First-principles data

[r2SCAN meta-GGA] Al adatom on the (111) surface of fcc Al, larger simulation cell, 150 sites, ideal bulk termination (remark: this method missed its lab check): migration barrier = 0.04 eV
[HSE06 on r2SCAN geometries] low-density amorphous structure of InGaZnO4 at 4.75 grams per cubic centimetre, metal with a share of the trapped electrons at an O vacancy (charge 0) (remark: such values missed their lab check, which had only other elements; a learned potential made the glass; some sites aren't minima in HSE06; some sites include a lasting rearrangement of the glass): size of the quadrupole coupling C_Q of ¹¹⁵In (mean over 32 sites where that is In) = 273 MHz, size of the quadrupole coupling C_Q of ¹¹⁵In (lowest of 32 sites where that is In) = 123 MHz, size of the quadrupole coupling C_Q of ¹¹⁵In (highest of 32 sites where that is In) = 471 MHz, scatter (1σ) of the size of the quadrupole coupling C_Q of ¹¹⁵In (over 32 sites where that is In) = 95 MHz, size of the quadrupole coupling C_Q of ¹¹⁵In (mean over the 15 sites where it's bonded to 3 O) = 311 MHz, size of the quadrupole coupling C_Q of ¹¹⁵In (mean over the 15 sites where it's bonded to 4 O) = 236 MHz
[r2SCAN meta-GGA] an O vacancy in amorphous In-Ga-Zn oxide (In:Ga:Zn = 1:3:2), mean over O sites bonded to 1 In + 1 Ga + 1 Zn (remark: a learned potential made the glass; not checked against measurements): energy relative to the average O site (charge +2) = 0.00 eV
[DFT (PBEsol)] interstitial N at the (112)[1-10] symmetric tilt grain boundary in θ-CuAl2, one solute atom per 0.83 nm² (remark: not checked against measurements): segregation energy from an interstitial site in bulk CuAl2 (negative if bound) (most stable site) = 0.04 eV